Calculated properties

Within r2SCAN, a neutral In vacancy (V_In) in tetragonal InIrY2 in P4/mmm (32-atom host supercell) is found to have an average outward displacement of the defect's nearest neighbors of -0.022 Å and a largest displacement magnitude among host-lattice atoms of 0.038 Å.